DFT results

According to PW91, Sc2Cs2SO3 (R-3m, #166) has a formation energy of -2.51 eV per atom.

According to PET-OMat-S (machine-learned potential), InLi (Pm-3m, #221) has a formation energy of -0.31 eV per atom.